DFT results

PBEsol gives D019 trititanium aluminide (under +3.6% shear between [0001] and [1-100]) a ΔE vs. the undeformed cell of 4.085 meV atom⁻¹ and a σ_shear of 2.279 GPa.

LDA predicts that tetragonal AlAg2Li [P4/mmm, #123] (67% unlike-species pairs, P4/mmm ordering) (remark: doubtful: it includes the strain energy of another functional's geometry) has a ΔE relative to the Fm-3m configuration of 17.66 meV atom⁻¹.

PBE predicts that Fe3Si [Fm-3m] has a N(E) within ~0.2 eV of EF of 0.853 states/eV per atom, a mean Fermi speed of 2.088 10⁵ m/s, a degree of spin polarisation around EF of 14.06 % and a highest spin moment of any atom of 2.476 μ_B. As measured, it has an ordered moment of 2.23 μB (DO3, for Fe, D site, 8 nearest Fe neighbours, neutron diffraction).

MACE-MPA-0 (machine-learned potential) predicts that Ag2CoSn [Pm] has a G_Hill of 20.84 GPa and a Hill-averaged Young's modulus of 57.38 GPa.

MACE-MPA-0 (machine-learned potential) gives FePtB [Cm] a formation energy per atom of -0.13 eV/atom.

HSE06 predicts that trigonal zinc silicon nitride [P3m1, #156] (1.5 GPa) has a calculated band gap of 1.89 eV.

PET-MAD-S 1.6 (machine-learned potential) predicts that rhombohedral ZrHfAl4C5 [R3m, #160] has a G_Hill of 139.8 GPa, a Hill-averaged Young's modulus of 332.0 GPa, an elastic stiffness constant C11 of 375.8 GPa, an elastic stiffness constant C12 of 107.1 GPa, an elastic stiffness constant C13 of 64.93 GPa and an elastic stiffness constant C33 of 369.7 GPa.

RPBE gives Na6PBi [P-6m2] (+2.25% biaxial strain in the (0001) plane) a ΔE vs. the undeformed cell of 4.162 meV atom⁻¹ and an average in-plane stress (tensile positive) of 0.989 GPa.

PBE predicts that cubic FeTi [Pm-3m, #221] (8 GPa) (remark: doubtful) has a N(E) within ~0.2 eV of EF of 0.273 states/eV per atom.

r2SCAN gives B20 rhodium silicide a G_Hill of 95.50 GPa, a Hill-averaged Young's modulus of 253.6 GPa, an elastic stiffness constant C11 of 359.6 GPa, an elastic stiffness constant C12 of 188.2 GPa, an elastic stiffness constant C44 of 102.7 GPa and a ν (Hill average) of 0.328.

PBE0@PBE predicts that Na2Hf3Cl8 [R3m] (+4.5% biaxial strain in the (11-20) plane, other dimensions held) has a calculated band gap of 1.56 eV.

HSE06 predicts that tetragonal AlGa2ScN4 [P-42m, #111] (4 GPa) has a calculated band gap of 4.02 eV.

PBE+U gives tetragonal GeSiO4 [I-4, #82] a calculated minimum direct band gap of 4.885 eV.

PBE+D4 gives orthorhombic CaSr2F6 [Immm, #71] (10 GPa) (remark: doubtful) a directional harmonic mean hole mass ⟨1/mh*⟩⁻¹ of 2.315 m₀.

r²SCAN+D3(BJ) gives InGa4As5 [I-4m2] (remark: doubtful: it includes the strain energy of another functional's geometry) a formation energy per atom of -0.41 eV/atom.

PET-OMat-S (machine-learned potential) gives hexagonal PbZnPd4 [P-6m2, #187] (remark: without LO-TO splitting) a highest phonon wavenumber at q = 0 (without LO–TO splitting) of 196 cm^-1.